First-principles data

a (100)-oriented Sr8Pd23PtO32 surface (I-4m2) was studied in r²SCAN, where its surface energy equals 1.88 J/m2.